Calculated properties

DFT-LDA run on TiSiC₂ (P3m1), ε_biax = +2% in the (0001) plane, all other strains zero finished: strain energy Es = 12.88 meV per atom, mean in-plane normal stress in the tension-positive convention = 8.735 GPa
GGA-PBEsol run on GaAl₄As₅ (R3m), +2.4% strain along the [0001] axis, no transverse cell relaxation finished: strain energy Es = 5.545 meV per atom, uniaxial stress (+ tensile, − compressive) = 3.241 GPa
PET-OMAD-S+D3(BJ) (machine-learned potential) run on W₃MoSe₈ (Pmm2), (010) biaxial strain, ε = +4.5% finished: strain energy Es = 54.72 meV per atom, mean in-plane normal stress in the tension-positive convention = 9.649 GPa
MACE-MPA-0+D3(BJ) (machine-learned potential) run on LaPb2NbO6 (Amm2), -1.5% biaxial strain in the (001) plane finished: strain energy Es = 3.255 meV per atom, mean in-plane normal stress in the tension-positive convention = -1.968 GPa
rev-vdW-DF2 run on WMoS₂Te₂, freestanding sheet, under an in-plane biaxial strain of +1.2% finished: strain energy Es = 3.713 meV per atom, mean in-plane 2D stress (positive = tensile) = 1.479 N/m
bond-order (force field) run on CdZnTe2 (P3m1), +1.6% biaxial strain in the (0001) plane, other dimensions held finished: strain energy Es = 5.407 meV per atom, mean in-plane normal stress in the tension-positive convention = 1.643 GPa
DFT-LDA run on BAs (boron arsenide) (P6₃/mmc), (0001) biaxial strain, ε = +1% finished: strain energy Es = 4.946 meV per atom, mean in-plane normal stress in the tension-positive convention = 4.533 GPa
GGA-PBEsol run on FeMg₃S₈ (R3̄), (112̄0) biaxial strain, ε = -1.5% finished: strain energy Es = 4.178 meV per atom, mean in-plane normal stress in the tension-positive convention = -2.604 GPa